Task: estimate the optB88-vdW result for the Ag-Cu-Al compound AgCu3Al6 (P3m1).
Answer: density of states within about 0.4 eV of the Fermi level 0.296 states/eV per atom

Task: estimate the HSEsol result for Vac_Pt^{0} in Pt-Cu-Ga compound Pt2CuGa (I4/mmm) (32-atom cell).
Answer: density of states within about 0.4 eV of the Fermi level 0.214 states/eV per atom

Q: What does HSE03 give for Mn4C (Pm-3m)?
A: The density of states within about 0.4 eV of the Fermi level is 0.605 states/eV per atom, the spin polarisation near the Fermi level is -59.36 % and the largest spin moment on one atom is 4.242 μB.

Task: estimate the r2SCAN result for Pt_Pd in Sr-Pd-In compound SrPdIn (Pnma) (1 in 8).
Answer: density of states within about 0.4 eV of the Fermi level 0.500 states/eV per atom